Computed values

HfTiSe4 in Imma, (110) surface, 12.9 Å film | HISS | calculated band gap: 0.96 eV
RuRh3Co2 in P3m1, (11-20) surface, 6.6 Å film | r²SCAN | mean distance to the nearest neighbour: 2.490 Å | distance between the film's outermost nuclei: 5.240 Å | shortest distance between two atoms: 2.382 Å
AgP2VS6, neutral S vacancy (site 1 of 3) in a sheet, 20-atom supercell | TM (remark: not the ground state) | density of states within about 0.4 eV of the Fermi level: 0.225 states/eV per atom | spin polarisation near the Fermi level: 43.28 % | net spin moment of the cell: 3.992 μB | largest spin moment on one atom: 1.773 μB
Ge9S9AsSe8, sheet, middle pair | r²SCAN | lattice constant a: 20.69 Å | lattice constant b: 22.31 Å | height between the outermost atoms: 3.360 Å | shortest distance between the two As atoms: 4.026 Å
GaAl3Ag4Mg4Ba4 in R3m, rhombohedral | PET-OMAD-S (machine-learned potential) | elastic Debye temperature: 196.9 K
Al4PSb3 in R3m, rhombohedral, neutral Sb vacancy (site 3 of 3), 32-atom supercell | r²SCAN | calculated gap between filled and empty levels: 0.000 eV | calculated widest gap near the Fermi level: 0.206 eV
GaIn3TeSe2S in P2/m, monoclinic | HSE06+D3 | calculated band gap: 1.19 eV
WCrN2 in R3m, rhombohedral | BEEF-vdW (remark: not the ground state) | calculated band gap: 0.00 eV
CdAg2SiS2Se2 in C2, monoclinic, substitutional Ca on the Ag site, 1/8 substitution | HSE06 | substitution energy: -1.71 eV
α-Bi2Se3, substitutional K on the Bi site, 1/14 substitution | LDA | calculated widest gap near the Fermi level: 0.517 eV | calculated gap between filled and empty levels: 0.033 eV [measured: undoped Bi2Se3 (tetradymite, R-3m): band gap 0.27 eV (298 K)]
BaSi2 in P6/mmm, hexagonal, substitutional Au on the Si site, 4.17% Au substitution | mBEEF (remark: doubtful: the cells may differ in a second way, such as a distortion that only some of them made, so their differences needn't come from the stated change) | density of states within about 0.4 eV of the Fermi level: 0.427 states/eV per atom
InCo8Zr3 in P3m1, trigonal | SevenNet-0 (machine-learned potential) | elastic constant C44: 35.03 GPa | Poisson's ratio (Hill average): 0.383
Ta2BaO6 in P-31m, trigonal, substitutional Ru on the Ta site, 25% Ru substitution | PBEsol+SOC | net spin moment of the cell: 2.991 μB | largest spin moment on one atom: 1.966 μB | largest orbital moment on one atom, in size: 0.030 μB
Au4WMo in Amm2, orthorhombic | EAM (force field) | volume: 17.5 Å³/atom
SnPb4SeTe4(11-20) slab in R-3m, rhombohedral, thickness t = 9.0 Å | SOGGA | electron affinity: 3.81 eV
AlCo2Zr2(010) slab in Immm, orthorhombic, thickness t = 15.6 Å | r²SCAN | work function: 4.18 eV
Sc4As3Se in Pm-3m, cubic, neutral Se interstitial, 32-atom supercell | r²SCAN | largest shift of a host atom: 0.389 Å
B2 RuV, substitutional Hf on the vanadium site, 1/16 substitution | GGA-PBEsol | density of states within about 0.4 eV of the Fermi level: 1.537 states/eV per atom
Cs2InCl5 in I4mm, Tl substituting for In, 1 in 4 | evGW0@r²SCAN | calculated widest gap near the Fermi level: 5.711 eV | calculated gap between filled and empty levels: 5.711 eV
Sr3Mg2In9 in C2/m, neutral B interstitial, 28-atom cell, from the pure elements | r²SCAN | formation energy: 1.76 eV
Zn2MgSe2Te(010) slab in Cm, monoclinic, thickness t = 4.2 Å | LDA (remark: doubtful: it includes the strain energy of another functional's geometry) | surface energy: 0.41 J/m2
NiPd4(101) slab in I4/mmm, tetragonal, thickness t = 8.1 Å | MS1 | calculated band gap: 0.00 eV
Pt2In3Ga in Pn-3m | GGA-PBEsol (remark: doubtful) | density of states within about 0.4 eV of the Fermi level: 0.347 states/eV per atom
Ga5In3P7As in Pmm2, orthorhombic, substitutional Pb on the Ga site (site 4 of 5), 1/10 substitution | r²SCAN+rVV10 (remark: doubtful) | substitution energy: 2.01 eV